First-principles data

palladium chloride, Pd_Cl× in a sheet, 36-atom supercell
functional: HSE06 hybrid DFT
remark: doubtful
electron affinity χ: 5.5 eV